First-principles data

compound & symmetry & case & theory & magnetization M [μB/atom] \\
\hline
Np₂NSb & No. 166 & (112̄0) facet, 6.7 Å film & DFT-LDA & 1.91 \\
CoTi₂ & - & (001) surface slab, about 10 Å thick ({100} on the underlying cubic axes), with Zr for the outermost Ti & MS-PBEl & 0.63 \\
Al₂CoTeO₈ & No. 65 & (010) facet, 9.5 Å film & r2SCAN meta-GGA & 0.08 \\
La2Ni3MnSi4 & P-4m2 & - & DFT (PBEsol) & 0.23 \\